formula  space group  case  method  remark  result
α-cristobalite SiO2(101) surface with 4.9 single silanol groups per nm²  -  Cl atom (in Cl3HOTa; bonded to Ta; Cl-Ta 2.26 Å) of the adsorbed product of the step O-TaCl4* + H2O → O-TaCl3(OH)* + HCl (earlier: TaCl5 binds at O-H and loses Cl as HCl), at a coverage of 0.61/nm²  r²SCAN ΔSCF on r²SCAN+rVV10 geometries  its lab check passed, but had no case like this; the product may have lower forms  EB(Cl 2p3/2) (adsorbate-free surface E_vac = 0, calibrated to one experimental line) 205.50 eV
monoclinic IGZO (InGaZnO4)  P2/m, no. 10  Tc on the Ga site, Ga and Zn ordered in rows, charge +2, spin 1, about Cs symmetry, nucleus: O with 1 Tc at 1.94 Å and 3 In at 2.25 to 2.31 Å, 1.94 Å from the atom with the most spin  HSE06 hybrid DFT  -  ¹⁷O A-tensor eigenvalue of smallest magnitude -5.97 MHz; ¹⁷O principal hyperfine coupling constant (middle by magnitude) 6.88 MHz; principal component of A(¹⁷O) with the largest absolute value -7.66 MHz; core contribution to the ¹⁷O Fermi contact term 5.95 MHz
monoclinic HfO2  -  Ta_i defect, net magnetization 1 μB (q = 0), 0 μB (q = -1)  DD-r²SCAN  such values missed their lab check  classical (Franck-Condon) emission energy for radiative electron capture at charge 0 0.35 eV; vertical photoionization energy for electron emission from charge state -1 1.62 eV
Ru(0001) (clean surface)  -  O atom (in CO; bonded to C) of the adsorbed product of the step Ni(CO)4 → Ni(CO)3* + CO*, at a coverage of 0.99/nm²  RPBE ΔSCF on r²SCAN+rVV10 geometries  not checked against measurements; the product may have lower forms  O 1s core-electron binding energy shift (ΔCEBE) relative to O bound to C in an isolated Ni(CO)4 molecule once the adsorbate-free substrate's work function is added -3.54 eV